Calculated properties

crystal	space group	theory	result
SrAg2FeF8	P2/m, No. 10	r2SCAN+U	elastic constant C11 39.9 GPa; elastic constant C12 41.8 GPa; elastic constant C13 23.0 GPa; elastic constant C22 149 GPa; elastic constant C23 42.9 GPa; elastic constant C33 81.5 GPa
Ca4Zn3FeSi8O24	P1, No. 1	r2SCAN+U	elastic constant C44 52.4 GPa; elastic constant C55 62.6 GPa; elastic constant C66 64.4 GPa; elastic constant C14 -5.6 GPa; elastic constant C15 -30.6 GPa; elastic constant C16 29.5 GPa
tungsten trioxide	Cmcm, No. 63	r2SCAN	elastic constant C11 217 GPa; elastic constant C12 109 GPa; elastic constant C13 113 GPa; elastic constant C22 209 GPa; elastic constant C23 97.6 GPa; elastic constant C33 413 GPa
Cu3Zn2Ga	Cmmm	r2SCAN	elastic constant C44 94.9 GPa; elastic constant C55 96.6 GPa; elastic constant C66 15.1 GPa
La2Zn2O5	Pnma	r2SCAN	elastic constant C44 46.6 GPa; elastic constant C55 49.6 GPa; elastic constant C66 46.8 GPa
CrRu5	Cm	r2SCAN	elastic constant C46 4.4 GPa
Zr3Ti3CoAs2	P-62m, No. 189	r2SCAN	elastic constant C11 235 GPa; elastic constant C12 89.0 GPa; elastic constant C13 111 GPa; elastic constant C33 195 GPa; elastic constant C44 106 GPa
Ca2LaRuO6	P21/c	r2SCAN	elastic constant C44 49.7 GPa; elastic constant C55 47.4 GPa; elastic constant C66 63.5 GPa; elastic constant C15 -0.6 GPa; elastic constant C25 25.5 GPa; elastic constant C35 -13.8 GPa